Calculated properties

[DFT-r2SCAN] MnFe3Co(010) (Cm), 7.9 Å slab (remark: doubtful): surface energy per unit area = 2.4 J/m^2
[DFT-PBEsol] Pt2Te3 (C2/m), Bi_{Pt} (next to 6 Te), substituted fraction x = 1/12: density of electronic states g(E) within roughly 0.4 eV on either side of the Fermi level = 0.407 states/eV per atom
[DFT-PBEsol] Au3Ag2Bi3 (P63/mcm), neutral Au_{Ag}, 32 atoms/cell: density of electronic states g(E) within roughly 0.4 eV on either side of the Fermi level = 0.373 states/eV per atom
[rVV10] At2Br (C2), nanosheet, 2 layers thick: electron affinity χ = 5.2 eV
[DFT-PBEsol] Au2GaSn2 (Cmc21): density of electronic states g(E) within roughly 0.2 eV on either side of the Fermi level = 0.252 states/eV per atom
[DFT-PBEsol] PdS(101) (P42/mmc), 12.1 Å slab: valence band maximum below the vacuum level = 5.5 eV
[BLYP] Zr2TaFe, (110) slab, thickness of about 9 Å, with substitution of the outermost Fe by Mn: density of electronic states g(E) within roughly 0.2 eV on either side of the Fermi level = 0.983 states/eV per atom
[DFT-PBEsol] Sr3Pd7Si2 (C2/m), neutral Sr_{i}, 36 atoms/cell: largest displacement magnitude among host-lattice atoms = 1.783 Å